First-principles data

DFT-PBEsol gives ordered Ga0.8Al0.2P(11-20) surface (R3m, no. 160) (3.9-Å-thick slab) a mean nearest-neighbour distance of 2.285 Å, a slab thickness between the outermost nuclei of 2.364 Å and a closest atom–atom distance of 2.281 Å. HSE06@PBE gives a two-dimensional structure of Hf3SSe5 (R3, no. 146) (2-layer slab) an electron affinity (EA) of 4.64 eV. SevenNet-0+D3(BJ) (machine-learned potential) gives neutral V_Al in spinel ZnAl2S4 (28-atom cell, μi = μi(pure element)) an E_form of 5.60 eV. Experimentally, SnS (Pnma) has an ionisation energy of 4.71 eV (single crystal, 300 K, XPS). DFT (LDA) predicts that SnS(010) surface (Pnma, no. 62) (8.0-Å-thick slab) has an E_vac − E_VBM of 5.34 eV. PBE+D3(BJ) predicts that GaAl2P3(010) surface (Cc, no. 9) (11.7-Å-thick slab) (remark: doubtful: it includes the strain energy of another functional's geometry) has a surface energy per unit area of 1.07 J/m2. DFT-PBEsol gives the (001) surface of HfGeO4 (I41/a) (10.6 Å film) an electron affinity (EA) of 4.20 eV. PBE+D3(BJ) predicts that V substituting for Ta in TaWS4 (P-6m2) (1 in 4) has an a-axis lattice constant of 3.209 Å, a c-axis length of 11.99 Å, a ⟨dNN⟩ (dopant site, 6-fold coordination) of 2.382 Å and a volumetric strain based on volume per atom of -1.461 %. DFT-PBE predicts that Li2Zn (R3m) has a formation energy per atom of -0.06 eV per atom. PET-OMAD-S (machine-learned potential) predicts that Ti5NbN6 (C2/m, no. 12) has a lowest zone-center optical phonon frequency (negative if imaginary) of 101.5 1/cm. When Mo (Im-3m) is measured, the bulk modulus is 273 GPa (bcc). DFT-PBE predicts that Mo has a bulk modulus B0 of 260 GPa. revPBE gives the (101) surface of phi-AgIn2 (I4/mcm) (4.3 Å film) (remark: doubtful) a mean density of states in a window of roughly ±0.2 eV centred on EF of 0.594 states/eV per atom. vdW-DF-C09 predicts that W_Al (site 3 of 3) in ordered Al1.5Ga0.5O3 (R3, no. 146) (on 1 of 12 sublattice sites) has a net μ_spin per cell of 3 μB and a max. atomic spin moment ms of 2.186 μB. DFT-PBEsol gives P_S in ordered Cd0.5Hg0.5S0.5Se0.5 (Pmm2, no. 25) (on 1 of 8 sublattice sites) an a-axis lattice constant of 4.220 Å, a lattice parameter b of 4.227 Å, a c-axis length of 5.974 Å, a ⟨dNN⟩ (dopant site, 4-fold coordination) of 2.464 Å and a volumetric strain based on volume per atom of -0.303 %. DFT-PBEsol predicts that ordered AlP0.5As0.5 (Pmn2_1, no. 31) has a crystallographic density Dx of 3.065 g/cm^3, a mean nearest-neighbour distance of 2.390 Å, an a-axis lattice constant of 3.943 Å, a lattice parameter b of 7.892 Å, a c-axis length of 5.567 Å and an average bond length from Al to its 4 closest atoms of 2.414 Å. DFT-PBEsol predicts that LiCrPBr (P3m1) has a bulk modulus B0 of 54 GPa. r2SCAN+D3(BJ) gives a two-dimensional structure of orthorhombic AgF2 (thickness 1 layer) a mean density of states in a window of roughly ±0.2 eV centred on EF of 0.774 states/eV per atom. RPBE predicts that a neutral B interstitial in NiH (Fm-3m) (32-atom cell) has a mean density of states in a window of roughly ±0.4 eV centred on EF of 0.411 states/eV per atom. DFT-PBE gives LaAlGe(110) surface (I4_1md, no. 109) (7.6-Å-thick slab) a work function of 3.53 eV. DFT-PBE gives In_Ta in Ta (Im-3m, no. 229) (on 1 of 32 sublattice sites) a substitution energy of 0.50 eV. DFT-PBE gives the (100) surface of CsCNS (Pnma) (4.1 Å film) an electron affinity (EA) of 1.58 eV. DFT-PBEsol gives Na2ZnGeO4 (C2221) (remark: doubtful) an orientationally averaged effective hole mass (harmonic average) of 6.934 m0. PET-OMat-S (machine-learned potential) gives Mg_Ga in In2GaSb3 (P3m1, no. 156) (on 1 of 4 sublattice sites) a substitution energy of -0.07 eV. DFT-PBEsol predicts that PdNi(11-20) surface (R-3m, no. 166) (8.0-Å-thick slab) has a magnetization M of 0.57 μ_B/atom. DFT (LDA) predicts that neutral V_Br in LiBr (I4/mmm, no. 139) (in-plane strain: +2% biaxial, plane: (001), cell size: 32 atoms, μ_Br at the Br-rich limit) has an E_form of 4.98 eV. DFT-PBE predicts that LuRu2Si2(100) surface (I4/mmm, no. 139) (8.3-Å-thick slab) has a surface energy per unit area of 2.20 J/m2. DFT-PBE predicts that Zr2NbN3(010) surface (Immm, no. 71) (6.8-Å-thick slab) has a surface energy per unit area of 1.32 J/m2. DFT-r2SCAN predicts that rhombohedral Al4C3(11-20) surface (R-3m, no. 166) (8.4-Å-thick slab) (remark: doubtful: it includes the strain energy of another functional's geometry) has a surface energy per unit area of 2.03 J/m2. HSEsol predicts that GeSi2 (C2/m, no. 12) has a theoretical largest energy gap near the Fermi level of 1.031 eV and a theoretical energy gap between occupied and unoccupied states of 1.031 eV. PBE0@PBE predicts that HfSiC2(11-20) surface (R3m, no. 160) (6.6-Å-thick slab) has an E_vac − E_VBM of 4.54 eV. r2SCAN+D3(BJ)-ATM gives ordered Hf0.5Zr0.5SeTe (P3m1, no. 156) a formation energy per atom of -1.29 eV per atom. PET-MAD-S 1.6 (machine-learned potential) predicts that Pb2SnS2Te (P3m1) has a bulk modulus B0 of 49 GPa. DFT-r2SCAN gives LiRuIn2(110) surface (Fm-3m, no. 225) (9.1-Å-thick slab) a work function of 4.27 eV.